HSE06+D3 predicts that CSe (Pnma, #62) (at 1 GPa) has a lowest optical phonon at the zone centre (negative if imaginary) of -29.51 cm⁻¹.